Compound, Symmetry, Functional, Result
TiTa3Fe4, P4/mmm, r2SCAN, interband ε2 at 0.5 eV 40; interband ε2 at 0.75 eV 21; interband ε2 at 1 eV 23; interband ε2 at 1.25 eV 26; interband ε2 at 1.5 eV 26; interband ε2 at 2 eV 25
GaMnCu₂Te₄, I4̄2m, r2SCAN+rVV10, "resistivity × MFP, worst axis 35.8 ×10⁻¹⁶ Ω m²; current spin polarization 100 %"